1. exchange reaction AlF$_3$(g) + In(CH$_3$)$_3$(g) → Al(CH$_3$)F$_2$(g) + In(CH$_3$)$_2$F(g): collision-limit rate theory on ωB97M-V//ωB97X-D3(BJ) (remark: not checked against measurements; no saddle was found, and the real rate may be far lower; the pair may be trapped as a complex) log10 per-collision reaction probability (upper bound, 100 °C, high-pressure limit) -5.5, log10 per-collision reaction probability (upper bound, 200 °C, high-pressure limit) -4.2, log10 per-collision reaction probability (upper bound, 300 °C, high-pressure limit) -3.4, log10 per-collision reaction probability (upper bound, 400 °C, high-pressure limit) -2.9
2. the gas-phase ligand exchange AlH2(CH3) + BH3 → AlH3 + BH2CH3: collision-limit rate theory on ωB97M-V//ωB97X-D3(BJ) (remark: not checked against measurements; no saddle was found, and the real rate may be far lower; the pair may be trapped as a complex) log10 per-collision reaction probability (upper bound, 300 °C, high-pressure limit) -0.1, log10 per-collision reaction probability (upper bound, 400 °C, high-pressure limit) -0.1
3. gas-phase protolysis ScCp2Cl + N2H4 → Sc(NH2NH)Cp2 + HCl: collision-limit rate theory on ωB97M-V//ωB97X-D3(BJ) (remark: this method missed its lab check on rates; no saddle was found, and the real rate may be far lower) log10 per-collision reaction probability (upper bound, 100 °C, high-pressure limit) -13.5, log10 per-collision reaction probability (upper bound, 200 °C, high-pressure limit) -11.0, log10 per-collision reaction probability (upper bound, 300 °C, high-pressure limit) -9.3, log10 per-collision reaction probability (upper bound, 400 °C, high-pressure limit) -8.1
4. gas-phase conversion of HfF$_4$ to Hf(CH$_3$S)F$_3$ via protonolysis by CH$_3$SH with release of HF: collision-limit rate theory on ωB97M-V//ωB97X-D3(BJ) (remark: this method missed its lab check on rates; no saddle was found, and the real rate may be far lower) log10 per-collision reaction probability (upper bound, 100 °C, high-pressure limit) -13.6, log10 per-collision reaction probability (upper bound, 200 °C, high-pressure limit) -10.8, log10 per-collision reaction probability (upper bound, 300 °C, high-pressure limit) -9.0, log10 per-collision reaction probability (upper bound, 400 °C, high-pressure limit) -7.7
5. gas-phase conversion of ScBr$_2$I to ScBrI$_2$ via protonolysis by HI with release of HBr: collision-limit rate theory on ωB97M-V//ωB97X-D3(BJ) (remark: this method missed its lab check on rates; no saddle was found, and the real rate may be far lower) log10 per-collision reaction probability (upper bound, 100 °C, high-pressure limit) -1.9, log10 per-collision reaction probability (upper bound, 200 °C, high-pressure limit) -1.5, log10 per-collision reaction probability (upper bound, 300 °C, high-pressure limit) -1.3, log10 per-collision reaction probability (upper bound, 400 °C, high-pressure limit) -1.1
6. gas-phase ligand exchange CoCl2 + SiH3N(CH3)2 → Co(N(CH3)2)Cl + SiH3Cl: collision-limit rate theory on ωB97M-V//ωB97X-D3(BJ) (remark: not checked against measurements; no saddle was found, and the real rate may be far lower) log10 per-collision reaction probability (upper bound, 100 °C, high-pressure limit) -5.9, log10 per-collision reaction probability (upper bound, 200 °C, high-pressure limit) -4.5, log10 per-collision reaction probability (upper bound, 300 °C, high-pressure limit) -3.6, log10 per-collision reaction probability (upper bound, 400 °C, high-pressure limit) -3.0
7. the gas-phase protolysis Cu(hfac)(cod) + CH3OH → Cu(CH3O)(cod) + Hhfac, Hhfac: hexafluoroacetylacetone (enol), cod: 1,5-cyclooctadiene, hfac: hexafluoroacetylacetonate: collision-limit rate theory on ωB97M-V//ωB97X-D3(BJ) (remark: this method missed its lab check on rates; no saddle was found, and the real rate may be far lower) log10 per-collision reaction probability (upper bound, 100 °C, high-pressure limit) -19.6, log10 per-collision reaction probability (upper bound, 200 °C, high-pressure limit) -15.1, log10 per-collision reaction probability (upper bound, 300 °C, high-pressure limit) -12.2, log10 per-collision reaction probability (upper bound, 400 °C, high-pressure limit) -10.2